Simulation summary

MS0 predicts that a neutral Te vacancy in Hf3S2SeTe3 (P31m) (27-atom supercell, elemental reference states) (remark: doubtful: it includes the strain energy of another functional's geometry) has a defect formation enthalpy ΔH_f of 2.45 eV.